Calculated properties

formula & system & functional & remark & reactive adsorption energy from the gas (negative if exothermic) [eV] \\
\hline
trisilylamine adsorbed on bare β-Si3N4(0001) & coverage 0.67 per nm², reacted: split into Si3NH6 (on N and Si) and 3 × H (on Si), 3 Si-H bonds opened & HSE06-D3//r2SCAN+rVV10 & not checked against measurements; the surface is metastable, as it has a lower form; other products may be lower & -8.90 \\